DFT-HSE06 gives NaICl4 [P4/mbm] a calculated least direct gap of 3.34 eV.
DFT-r2SCAN gives BeZrN2 [P63/mmc] a net moment of 0.0 μB/atom.